First-principles data

CsRb4AgO2Te in P4/mmm by AM05 (remark: doubtful: it includes the strain energy of another functional's geometry) → mixing energy relative to Cs5AgO2Te and Rb5AgO2Te in the P4/mmm structure 0.851 meV atom⁻¹